Computed values

Compound	Space group	Case	Functional	Remark	Hole conductivity effective mass (directional harmonic mean) [mₑ]
rhombohedral TiSn₃S₇Se	R3m	uniaxial [0001] strain of +2%, laterally clamped	WC	doubtful	1.289
tetragonal In₄PAs₂Sb	I4̄	-	mTASK	-	0.106
Mg2Hg2ZnSe5	R3m	-	r2SCAN meta-GGA	-	0.195
orthorhombic Au₂HgSiSe₄	Pmn2₁	-	EV93	doubtful	0.730